DFT results

1. InZr2Mg in No. 139: r2SCAN meta-GGA colour CIELAB (L*) 75, colour CIELAB (a*) 0.00, colour CIELAB (b*) -1, colour CIELAB (C*) 1
2. Sn4In3Ag2 in No. 12: r2SCAN meta-GGA colour CIELAB (L*) 92, colour CIELAB (a*) 0.00, colour CIELAB (b*) 1, colour CIELAB (C*) 1
3. Mn2O2Se in No. 139: r2SCAN meta-GGA colour CIELAB (L*) 84, colour CIELAB (a*) 0.00, colour CIELAB (b*) 10, colour CIELAB (C*) 10
4. GaZn6Au in No. 2: r2SCAN meta-GGA colour CIELAB (L*) 86, colour CIELAB (a*) -1, colour CIELAB (b*) -3, colour CIELAB (C*) 3
5. Rh3YSi2 in No. 191: r2SCAN meta-GGA colour CIELAB (L*) 84, colour CIELAB (a*) -7, colour CIELAB (b*) 21, colour CIELAB (C*) 22
6. CuMg2Ca8 in No. 12: r2SCAN meta-GGA colour CIELAB (L*) 85, colour CIELAB (a*) 0.00, colour CIELAB (b*) 13, colour CIELAB (C*) 13
7. PtFeSc2 in No. 123: r2SCAN meta-GGA colour CIELAB (L*) 76, colour CIELAB (a*) 3, colour CIELAB (b*) 6, colour CIELAB (C*) 7
8. AuRh5Ti2 in No. 55: r2SCAN meta-GGA colour CIELAB (L*) 84, colour CIELAB (a*) 1, colour CIELAB (b*) -5, colour CIELAB (C*) 5